## wurtzite BeTe, external pressure of 2 GPa
r2SCAN results
lattice parameter a: 3.946 Å
unit cell dimension c: 6.523 Å
mass density: 5.157 g/cm³
average distance from each atom to its closest neighbor: 2.424 Å
shortest Be–neighbor distance in the first coordination shell: 2.424 Å
maximum distance from Be to its first-shell neighbors: 2.434 Å
experimental value: BeTe (zincblende, F-43m) at ambient pressure: density 5.09 g/cm³ (calculated density)

## 27R-SiC
HSE06 results
lattice parameter a: 3.073 Å
unit cell dimension c: 67.88 Å
mass density: 3.238 g/cm³
average distance from each atom to its closest neighbor: 1.881 Å
shortest Si–neighbor distance in the first coordination shell: 1.880 Å
maximum distance from Si to its first-shell neighbors: 1.891 Å
experimental value: a = 3.08, c = 68 Å (27R), density 3.21 g/cm³ (27R)